First-principles data

TiN(100) (clean surface), MoO2Cl2 adsorbed on a full inhibitor layer of diethyl sulfide (bound by Et2S → C2H5S* + C2H5*; 2.2 per nm²), less one molecule per cell,, in-plane cell area 1.78 nm² / r²SCAN+rVV10 / shortest distance from the molecule's Mo to an inhibitor's S 2.42 Å / shortest distance from the molecule's O to the surface's Ti 1.88 Å / height of the precursor's Mo above the undisturbed layer's top heavy atom -1.0 Å / net Bader charge of the adsorbed molecule -1.23 e